Calculated properties

At the r²SCAN level, Pb2MoO5 [C2/m] shows a pressure coefficient of the band gap dE_g/dP of -125 meV/GPa, a calculated bandgap volume deformation potential α_V of 4.21 eV, a calculated volume deformation potential of the minimum direct band gap of 1.59 eV and a K of 33.6 GPa.